{"formula": "reaction Ru(cymene)* + O* → Ru(cyclo[C(CH(CH2)(CH3))CHCHC(CH3)CHCH])* + OH* on Ru(10-15)", "case": "cymene: p-cymene", "xc": "rev-vdW-DF2", "C-H distance in the transition state (breaking bond) [Å]": 1.44, "H-O distance in the transition state (forming bond) [Å]": 1.23, "magnitude of the transition state's imaginary frequency (rigid slab) [cm-1]": 1350, "net Bader charge on the adsorbate in the transition state [e]": -0.96, "zero-point correction to the forward barrier [eV]": -0.13}